Formula; Space group; Method; Remark; Result
Zn6Se7; C2/c; r2SCAN+rVV10; -; "density 5.26 g/cm³; energy above competing phases 48 meV/atom; cohesive energy 2.95 eV/atom"
LaWB4; Pbam; HSE; k-mesh untested; "lattice thermal conductivity along a at 300 K by the Boltzmann equation in HSE06 26.09 W/(m K); lattice thermal conductivity along b at 300 K by the Boltzmann equation in HSE06 19.11 W/(m K); lattice thermal conductivity along c at 300 K by the Boltzmann equation in HSE06 53.27 W/(m K); mean lattice thermal conductivity with one isotope of each element at 300 K by the Boltzmann equation in HSE06 34.01 W/(m K); lattice thermal conductivity in its best direction at 300 K by the Boltzmann equation in HSE06 53.27 W/(m K)"
BaMg2WN4; I-42m; G0W0 from r2SCAN; -; computed least direct gap by G0W0, before the exciton 4.02 eV
ordered Na0.5Li0.5MoO2; C2/m; r2SCAN+U; -; "lowest optical vibration at Γ in either order 110 cm⁻¹; spin-phonon shift at Γ 70 cm⁻¹"